Computed values

Calculations on ZrIrSn in P-62c with SCAN yield an energy of formation of -0.9 eV/atom.
With r2SCAN, we obtain for Yb-211 (BaYb2CuO5) an energy of formation of -2.8 eV/atom.